Calculated properties

We ran HSE06 hybrid DFT on Ni3Si (Pm-3m) (+1% uniaxial strain along [110]) and found that its density of states within about 0.2 eV of the Fermi level is 0.335 states/eV per atom, its mean Fermi velocity is 1.957 10⁵ m/s, its energy relative to the unstrained cell is 0.904 meV/atom and its uniaxial stress, positive in tension is 2.805 GPa.
We ran HSE06+D3(BJ) on I$_3$NbO (C2/m) and found that its volume is 29.2 Å³ per atom.